Hg₂O₃Zn in No. 36 by r²SCAN → V_zz at the Hg nucleus 13.2 ×10²¹ V/m², mercury electric field gradient (EFG) asymmetry parameter 0.41, magnitude of C_Q(Hg) 123 MHz, highest ν_NQR(Hg) 63.3 MHz
AlAs, Alᵢ center by r²SCAN with HSE06 band edges → zero-phonon energy for electron capture at a centre of charge +3 1.21 eV, Franck–Condon shift for electron capture at charge +3 0.12 eV, ⟨ħω⟩ (e⁻ capture, initial q = +3) 35 meV, luminescence band maximum for radiative capture of an electron by the defect with charge +3 1.09 eV, PL band width W(300 K) for electron capture by the +3 state 0.20 eV